[ωB97M(2) with measured sublimation enthalpies] reaction Mo((CH3)3CN)2(N(CH3)2)2(g) + 8 CH3OH(g) → Mo(s) + 2 HN(CH3)2(g) + 8 HCHO(g) + N2(g) + 8 CH4(g) (remark: the same calculation in ωB97M-V missed its lab check): reaction enthalpy at 298 K = 2.21 eV
[ωB97M-V with measured sublimation enthalpies] reaction Ru(acac)2(CO)2(g) + 2 Al(CH3)3(g) → Ru(s) + 2 Al(acac)(CH3)2(g) + 3/4 Hacac(g) + 1/4 CO2(g), Hacac: acetylacetone (enol), acac: acetylacetonate (remark: this method missed its lab check): reaction enthalpy at 298 K = -5.00 eV